The reaction O-H* + HfCp(NMe2)3 → O-Hf(C5H5)(NMe2)2* + HNMe2 (HfCp(NMe2)3 = (cyclopentadienyl)tris(dimethylamido)hafnium) at a full inhibitor layer of methanesulfonic acid (bound by MeSO3H + OH* → CH3SO3* + H2O; 4.2 per nm²), less one molecule per cell, on a-HfO2 with an OH site density of 6.7 sites/nm² (surface cell area 1.19 nm²) was studied in optB88-vdW//r2SCAN+rVV10 (remark: not checked against measurements; a spectator ligand has slipped on or left its metal; an unconfirmed saddle; one patch of a glass that a learned potential made; the reference layer relaxed to a lower form), where its apparent barrier (transition state vs. separated reactants) equals 0.34 eV, its activation energy Ea referenced to the adsorbed state equals 1.47 eV and its shift of the transition-state energy by the inhibitor, inhibited less uninhibited surface, each at its best site equals 2.08 eV. 4-layer WSe2 with AbA BcB AbA BcB stacking (registry given bottom first, anions in caps, symmetric dual-gate FET doping, electronic T = 300 K, frozen ions) was studied in LDA (remark: not checked against measurements), where its fraction of the added charge held by layer 1 from the bottom with the stack doped to 0.3×10¹³ electrons per cm² equals 0.17, its fraction of the added charge held by layer 2 from the bottom with the stack doped to 0.3×10¹³ electrons per cm² equals 0.29, its fraction of the added charge held by layer 3 from the bottom with the stack doped to 0.3×10¹³ electrons per cm² equals 0.39, its fraction of the added charge held by layer 4 from the bottom with the stack doped to 0.3×10¹³ electrons per cm² equals 0.15, its fraction of the added charge held by layer 1 from the bottom with the stack doped to 1×10¹³ electrons per cm² equals 0.19 and its fraction of the added charge held by layer 2 from the bottom with the stack doped to 1×10¹³ electrons per cm² equals 0.29. the reaction of H2O with SiH(GeH3)2(SiH3) in water to give SiH(OH)(GeH3)(SiH3) and GeH4 (non-ionized species at 1 mol·L⁻¹ in pure water, solvent not modeled explicitly) was studied in ωB97M-V/SMD//B3LYP-D4 (remark: checked against only a few measurements), where its change in Gibbs energy on reaction at 25 °C equals -47.2 kJ mol⁻¹ and its electronic reaction energy equals -28.7 kJ mol⁻¹. The band of the Si-Cl stretch of Cl bonded to Si (mixed with the Si-Si stretch of Si bonded to three Cl and Si; one mode per cell) at the reacting site after the step SiCl2(g) + Cl* → SiCl3* (at a surface Si atom) on Cl-covered Si(001)-2×1 (2.4 nm² cell) was studied in PBEsol (remark: the product may have lower forms), where its vibrational frequency in the harmonic approximation equals 523 cm^-1.